Task: estimate the r2SCAN result for a neutral C interstitial in Zr2W2C3 (R3m) (28-atom cell).
Answer: displacement d_max of the most displaced host atom 0.129 Å

Task: estimate the LAK result for a neutral interstitial H atom in fcc platinum (27-atom cell, μ_i = μ_i(pure element)) (remark: doubtful: it includes the strain energy of another functional's geometry).
Answer: E_f 0.92 eV

Task: estimate the HSE06@PBE result for trigonal AlGa2Sb3 (P3m1, No. 156).
Answer: calculated smallest valence-to-conduction band gap at the same k-point 1.064 eV

Q: What does PBE+D3 give for triclinic CdZn3Se4O12 (P-1, No. 2) (remark: doubtful: it includes the strain energy of another functional's geometry)?
A: The mixing energy relative to CdSeO3 and ZnSeO3 in the Pnma structure is 4.539 meV/atom.